According to r²SCAN, trigonal NaB2AsO6 [P-31c] has a magnetic moment of 0.0 μB/atom.